DFT results

Task: estimate the DFT (r2SCAN) result for Al5Ni3IrRu (P4mm, No. 99) (+3% biaxial strain in the (001) plane) (remark: doubtful).
Answer: E_strain 14.67 meV/atom